Computed values

At the LAK level, 4H-ZnSe (P63mc) (remark: doubtful: it includes the strain energy of another functional's geometry) shows an E_form of -0.89 eV atom⁻¹. In the lab, ZnSe (α, F-43m) shows a formation enthalpy of -157.8 kJ/mol (298.15 K, second-law evaluation, uncertainty 13, torsion-effusion vapour pressure).
At the LDA level, ordered W₀.₂₅Mo₀.₇₅N (P3m1) (P3m1 order with 12% unlike pairs) shows an E_form of -0.79 eV atom⁻¹.
According to LDA, the indium gallium aluminum phosphide InGa₂AlP₄ (Pm) (remark: doubtful: it includes the strain energy of another functional's geometry) has an E_form of -0.37 eV atom⁻¹.
According to revPBE, PbTi2SnO6 (P4/mmm) (remark: doubtful: it includes the strain energy of another functional's geometry) has an E_form of -2.12 eV atom⁻¹.